PBE predicts that CoRh in #123 (6 GPa) has a density of states within about 0.2 eV of the Fermi energy of 1.204 states/eV per atom, a spin polarisation near the Fermi level of -29.54 % and a max. atomic spin moment ms of 1.821 μ_B.